{"formula": "InGaZnO4", "sg": "P2/m", "case": "Co on Ga's site, Ga and Zn ordered in rows, charge -1, spin 3/2, about Cs symmetry, nucleus: Co with 5 O at 2.00 to 2.26 Å, part of the defect and with the most spin", "xc": "HSE", "remark": "not checked against measurements", "⁵⁹Co NQCC [MHz]": -59.1, "quadrupolar asymmetry parameter ηQ": 0.16}
{"formula": "zinc-blende GeSi", "case": "Co substitutional on Si, an ordered alloy, charge -1, spin 1, about Cs symmetry, nucleus: Co with 4 Ge at 2.36 to 2.41 Å, part of the defect and with the most spin", "xc": "r2SCAN on HSE06 geometries", "remark": "not checked against measurements", "⁵⁹Co NQCC [MHz]": 53.3}
{"formula": "silicon-I", "case": "defect pair of In at a substitutional site and an interstitial Co atom, charge 0, spin 1, about C3v symmetry, nucleus: Co with 9 Si at 2.46 to 2.80 Å and 1 In at 2.57 Å, part of the defect and with the most spin", "xc": "DD-PBE0 on HSE06 geometries", "remark": "not checked against measurements", "⁵⁹Co NQCC [MHz]": 16.4}